Calculated properties

formula, symmetry, case, theory, remark, result
hexagonal TaN, "P-62m, #189", "Pt_N, chemical potentials bounded by the elemental phases or spontaneous vacancy formation, competing compounds not considered", PBEsol on r2SCAN geometries, not checked against measurements; may not be converged with the cell's size, "solution energy of Pt under Ta-rich conditions, relative to bulk Pt 5.11 eV; solution energy of Pt under N-rich conditions, relative to bulk Pt 7.80 eV"
antipolar o-ZrO2 (Pbca) with 18.8% Tm cation substitution compensated by 4.69% vacancies on the O sublattice, -, "fully relaxed, single Zr26Tm6O61 SQS", r2SCAN+rVV10, not checked against measurements; the polar phase is strongly distorted; a more distorted form of the stress-free antipolar phase is lower, energy relative to the polar orthorhombic Pca2_1 phase 2.9 meV per formula unit
hydroxylated (101) face of α-cristobalite SiO2 with 4.9 OH nm⁻² present as single silanols, -, "band of the skeletal bend at C bonded to three C and Hf (mixed with the C-C stretch of CH3 bonded to C; the higher in wavenumber of 2 such; 2 modes per cell) at the reacting site after the step O-H* + Hf(MeCp)2Me(OMe) → O-Hf(MeCp)Me(OMe)* + MeCpH, slab model with a cell area of 1.6 nm²", r2SCAN+rVV10, such values missed their lab check in r2SCAN+rVV10; the product may have lower forms, intensity-weighted band center in the harmonic approximation 641 cm⁻¹; harmonic vibrational frequency upon H-to-D isotopic substitution 575 cm⁻¹
trigonal Nb2N, "P-31m, #162", "Ga_N, lowest-energy inequivalent site", r2SCAN meta-GGA, -, Bader charge on Ga -1.22 e; atomic magnetic moment of gallium 0 μB; V_rel 16.1 Å^3; shortest gallium-niobium distance 2.42 Å; shortest gallium-nitrogen distance 3.14 Å
"AlN(10-10), with one OH on each top Al and one H on each top N", -, "band of the antisymmetric Al-N stretch of NH bonded to three Al (2 modes per cell) at the reacting site before the step O-H* + MoO2Cl2 → O-MoO2Cl* + HCl, 0.9 nm² cell", r2SCAN+rVV10, "less sure, as it couples to atoms that were held", intensity-weighted band center in the harmonic approximation 663 cm⁻¹; harmonic vibrational frequency upon H-to-D isotopic substitution 593 cm⁻¹
"wurtzite CdS (P6₃mc) with an Cl-for-S substitution of 6.25%, 1.2×10²¹ per cm³", -, "without spin-orbit coupling, r2SCAN+rVV10 cell size and shape kept as before doping, periodically spaced neutral dopants", LAK on r2SCAN geometries, not checked against measurements, height of the Fermi level above the conduction band bottom 1.235 eV
aqueous half-reaction [WO2F2(OH)(H2O)]⁻ + H⁺ + e⁻ ⇌ [WOF2(OH)2]⁻ + H2O, -, -, LC-ωPBE-D3(BJ)/SMD//B3LYP-D4 with no outer waters, the same calculation in ωB97M-V/SMD missed its lab check; the method's mean absolute error on like measurements is 0.44 V, standard reduction potential vs. SHE -0.34 V
monoclinic HfO2, -, "(N_i + Zr_Hf) complex, charge +2, spin 1/2, about C1 symmetry, nucleus: Hf with 7 O at 2.03 to 2.26 Å and 1 N at 2.93 Å, 2.93 Å from the atom with the most spin", PBEsol on HSE06 geometries, the isotropic part lacks core polarization, isotropic component of the ¹⁷⁷Hf hyperfine tensor 26.2 MHz; ¹⁷⁷Hf dipolar HFC A_dip (A∥ = A_iso + 2A_dip) 2.03 MHz